Calculated properties

With LAK on r2SCAN geometries, we obtain for an In atom (neighbours O at 2.07, 2.10, 2.18, 2.20 and 2.21 Å; nearest metal Zn at 2.98 Å; 4.49 Å from the defect) at an O vacancy (charge +1; the missing O was bonded to 1 In, 1 Ga and 2 Zn; nearest metals Ga at 1.8 Å, Zn at 1.9 Å, In at 2.5 Å, Zn at 2.8 Å and Ga at 3.6 Å) in amorphous InGaZnO4 (cooled at 3 K/ps) (remark: not checked against measurements; a learned potential made the glass; it may ionize in a larger cell; the isotropic part lacks core polarization; this form is never the stable one in HSE06) a ¹¹⁵In isotropic hyperfine coupling constant of 137 MHz, a principal hyperfine parameter Aii of ¹¹⁵In (smallest in magnitude) of 134 MHz, a principal ¹¹⁵In hyperfine coupling constant of intermediate magnitude of 134 MHz and a largest-magnitude principal value of the ¹¹⁵In hyperfine tensor of 143 MHz.

With r2SCAN, we obtain for an In atom (neighbours O at 2.06, 2.17, 2.18, 2.27, 2.30 and 2.45 Å; nearest metal Zn at 2.99 Å; 5.89 Å from the defect) at an O vacancy (charge +1; the missing O was bonded to 2 In and 1 Ga; nearest metals In at 2.3 Å, In at 2.4 Å, Ga at 2.9 Å, In at 3.0 Å and Zn at 3.4 Å) in amorphous InGaZnO_x (In/Ga/Zn molar ratio 2/3/1) (remark: not checked against measurements; a learned potential made the glass; it may ionize in a larger cell; this method's Ga and In couplings were 30 to 70% too small in two measured radicals; the isotropic part lacks core polarization; this form is never the stable one in HSE06) a ¹¹⁵In isotropic hyperfine coupling constant of 170 MHz, a principal hyperfine parameter Aii of ¹¹⁵In (smallest in magnitude) of 169 MHz, a principal ¹¹⁵In hyperfine coupling constant of intermediate magnitude of 169 MHz and a largest-magnitude principal value of the ¹¹⁵In hyperfine tensor of 172 MHz.